DFT results

Formula & Symmetry & System & Method & Remark & Result \\
\hline
otherwise adsorbate-free InP(110) surface & - & reaction CH3* → CH2* + H* (decomposition of an adsorbed fragment; the group's H moves to a surface P atom that is three or more bonds from its site, and its C atom bonds to a surface In atom that is two bonds from its site) at two bonded surface atoms (In-CH3 and P-H), 1.47 nm² slab cell & HSE06-D3(BJ)//r²SCAN+rVV10 & r2SCAN+rVV10 missed its lab check on barriers & activation barrier 3.05 eV; activation energy for the back reaction 0.99 eV \\
amorphous gallium zinc oxide with an atomic Ga:Zn ratio of 5:1 & - & Ga atom (bonded to 4 O; 3.30 Å from the defect) at an O vacancy holding two H (charge +2; as one H on metal and a hydroxyl; the missing O was bonded to 2 Ga and 1 Zn; nearest metals Ga at 1.8 Å, Ga at 2.1 Å, Zn at 2.5 Å, Ga at 2.9 Å and Ga at 3.1 Å) & HSE06 on r²SCAN geometries & such values missed their lab check; a learned potential made the glass; the sign means little, as η is near 1 & ⁷¹Ga quadrupole coupling constant (C_Q) 20.5 MHz \\
clean, dimerized Si0.5Ge0.5(100) with p(2x2) dimer buckling & - & N atom (bonded to 2 C and Hf; one of 2 alike) of intact adsorbed Hf(NMe2)4, surface coverage 0.82 nm⁻² & HSE06 ΔSCF on r²SCAN+rVV10 geometries & its lab check passed, but had no case like this; one random arrangement of the alloy; a bond of the surface opens & N 1s binding energy (referenced to the vacuum level of the adsorbate-free surface, calibrated to one measured line) 402.94 eV \\
the reaction MoO2Br2* → MoO2Br* + Br* on Mo(321) precovered with 7.2 CO per nm² & - & 1.11 nm² cell & harmonic transition-state theory on optB88-vdW//rev-vdW-DF2 & the same calculation in rev-vdW-DF2 missed its lab check on clean surfaces' barriers; the saddle has no imaginary mode on a rigid slab; the layer rearranges into a higher form than its reference, and a lower one may exist; may be too fast, as any rise to the separated fragments isn't counted & log₁₀ of the reaction probability per gas-surface collision at 300 °C, without blocking by the layer 0.0 \\
initially bare 4H-SiC(11-20), after adsorbing 22.4 O per nm² & - & 1.07 nm² cell & r²SCAN+rVV10 & a lower structure may exist; a rebuilt layer, which a real surface needn't reach & average Bader atomic charge before the modification, for lifted surface Si bonded to 4 of the added O 2.76 e; average Bader charge after modification on lifted surface Si bonded to 4 added O 3.33 e \\
amorphous indium gallium oxide with an atomic In:Ga ratio of 2:1 & - & In atom (bonded to 5 O; 2.75 Å from the defect) at interstitial H (charge -1; as a hydroxyl; nearest metals Ga at 2.6 Å, In at 2.7 Å, In at 2.7 Å, In at 2.8 Å and Ga at 3.0 Å) & HSE06 on r²SCAN geometries & such values missed their lab check, which had only other elements; a learned potential made the glass; it may ionize in a larger cell; metals trap two of the electrons, and in HSE06 such forms are almost never as stable as charge +1; the sign means little, as η is near 1 & ¹¹⁵In nuclear quadrupole coupling constant (C_Q) 112 MHz \\
alpha-Al2O3 & R-3c, rhombohedral & Co on the Al site, charge -2, spin 1, about C3 symmetry, nucleus: Co with 6 O at 2.04 to 2.18 Å, part of the defect and with the most spin & PBEsol on HSE06 geometries & transition-metal guests' couplings missed their lab check; the orbital term is left out, and may be large & ⁵⁹Co Fermi contact coupling constant -161 MHz; axial hyperfine interaction constant b for Co-59 (A∥ = a + 2b) -4.07 MHz \\
short-circuited MoN(0001)/Al0.86Sc0.14N(0001)/MoN(0001) capacitor with a wurtzite film and N-terminated electrodes & - & single-domain ordered alloy film of 8 cation planes, less abundant cation in zigzag chains, atomically sharp contacts to NiAs-type MoN strained to the film & r²SCAN+rVV10 & not checked against measurements; an electrode reconstructed; sensitive to spin & electric flux density at the center of the film 127.6 μC/cm2 \\